{"formula": "H atom adsorbed on Ru(0001) at a Si precoverage of 15.7 nm⁻²", "case": "A = 1.59 nm²", "xc": "rev-vdW-DF2", "remark": "this method missed its lab check on clean surfaces; the search may have missed a lower arrangement of the layer", "reaction energy of formation from gaseous H2 [eV]": -0.35}